Task: estimate the DFT (r2SCAN) result for cubic V₆GaSn (Pm3̄).
Answer: absorption of a small sphere in water (400 to 700 nm) 11 μm²/μm³ and absorption of a small sphere in water (700 to 1350 nm) 4.1 μm²/μm³